SiC (P63mc), started as P63mc (form 1); HSE06@PBE; calculated energy gap: 2.92 eV [lab value: SiC (4H, P63mc): band gap = 3.23 eV (approximate)]